DFT results

[r2SCAN+rVV10] KMgI₂Cl (space group P2₁/m): mean Bader charge (K) = 0.85 e, mean Bader charge (Mg) = 1.70 e, mean Bader charge (I) = -0.84 e, mean Bader charge (Cl) = -0.87 e
[r2SCAN] Sc₉Ni₅Ge₈ (space group Immm): nearest neighbours (Ni–Ge) = 2.30 Å, nearest neighbours (Sc–Ge) = 2.71 Å
[r2SCAN] Pd₈Bi₂P (space group Immm): resistivity times mean free path along worst axis = 45.5 ×10⁻¹⁶ Ω m²
[r2SCAN] Y₂CoIrAl₄ (space group Amm2): permittivity at 633 nm (ε1) = -0.37, permittivity at 633 nm (ε2) = 17
[r2SCAN] YPd₂Au₃ (space group Imm2): nearest neighbours (Pd–Au) = 2.68 Å, nearest neighbours (Y–Pd) = 3.12 Å
[r2SCAN+rVV10] Cs₂Rb₂HgSb₂ (space group R-3m): calculated least direct gap with spin-orbit coupling = 1.02 eV
[r2SCAN] PdPtAl₂ (space group P2₁): field gradient Vzz (Pd) = 1.19 ×10²¹ V/m², field gradient's asymmetry (Pd) = 0.40, quadrupole coupling size (Pd) = 18.9 MHz, highest NQR line (Pd) = 5.52 MHz
[r2SCAN] La₃Pt₂Zn₄ (space group C2/m): shear modulus = 17.7 GPa, Young's modulus = 49.3 GPa, Poisson ratio = 0.39, density = 8.79 g/cm³, hydrostatic bulk modulus = 69.3 GPa, universal anisotropy index = 0.42